DFT results

formula, symmetry, case, functional, remark, electron affinity [eV]
K6O2Se, "P-31m, trigonal", "(11-20)-oriented surface, 3.4 Å film", DFT (LDA), -, 0.9
scandium(III) selenide, "P-3m1, trigonal", "isolated sheet, 2 layers", DFT (LDA), -, 5.1
InNiO3, Pnma, "(001) surface, 5.1 Å film", hybrid DFT (HSE06), -, 5.7
Ga6P5Sb, "Cm, monoclinic", "(010)-oriented surface, 5.9 Å film", mBEEF, -, 4.9
CdHg4Se3Te2, Imm2, "(100) surface, 4.5 Å film", DFT-PBEsol, -, 4.1
ordered Sb2Se1.5Te1.5, -, "point defect Si_Sb (site 2 of 4) in a sheet, 1 in 8", hybrid DFT (HSE06), doubtful, 4.9
arsenopyrite-type FeAsSe, -, "(010)-oriented surface, 5.8 Å film", hybrid DFT (HSE06), -, 4.3
NaAlH4, I41/a, "(101) surface, 4.5 Å film", hybrid DFT (HSE06), -, 1.3
Ga2AlBAs4, "R3m, rhombohedral", "(11-20)-oriented surface, 7.7 Å film", r²SCAN+D4, -, 4.1
LiO2Cl, "P42/ncm, tetragonal", "isolated sheet, 3 layers", HSE12s, -, 1.1
ordered In0.4Ga0.2Al0.4Sb, "I-4m2, tetragonal", "(100)-oriented surface, 8.9 Å film", PBEsol+D3, -, 3.9
KHS, R3m, "(11-20) surface, 4.9 Å film", DFT (LDA), -, 2.2
In2TeMoO8, "Cmmm, orthorhombic", "(010)-oriented surface, 6.9 Å film", DFT-PBEsol, -, 4.8
ordered Mg0.5Cd0.5I2, "P2/m, monoclinic", "isolated sheet, 1 layer", DFT (LDA), -, 3.9
Pb4GeTe5, "R-3m, rhombohedral", "(11-20)-oriented surface, 4.5 Å film", HLE16, -, 4.1
In4GaAs4Sb, I-4m2, "(100) surface, 8.6 Å film", sX-LDA, -, 4.2
chalcopyrite lithium aluminum telluride, -, "(110)-oriented surface, 11.2 Å film", DFT (LDA), -, 3.8
InGaSSe2, "R3m, rhombohedral", "isolated sheet, 1 layer", PBEsol+D3(BJ), doubtful, 4.2
Nb2Mo2O11, R-3m, "sheet, 2 layers", r²SCAN+D3(BJ), -, 6.4
Cs2PbSn2Te4, C2/m, "(010) surface, 6.6 Å film", DFT-PBEsol, -, 3.2
PtOF2, -, "point defect Se_F (2-fold site) in a sheet, 1 in 16", DFT (r2SCAN), doubtful, 7.3
ordered In0.2Ga0.2Al0.6P, "Imm2, orthorhombic", "(100)-oriented surface, 3.9 Å film", DFT-PBEsol, -, 3.9
ordered Sn0.25Si0.75, "Pmmn, orthorhombic", "(100)-oriented surface, 10.1 Å film, hydrogen-capped", DFT-PBEsol, -, 3.6
K4CdBi2, "R-3m, rhombohedral", "(11-20)-oriented surface, 15.2 Å film", N12-SX, -, 2.3